Simulation summary

TiNb5 (Cmmm) (at 2.5 GPa) was studied in DFT-PBEsol, where its lowest optical phonon at the zone centre (negative if imaginary) equals 113.0 cm⁻¹.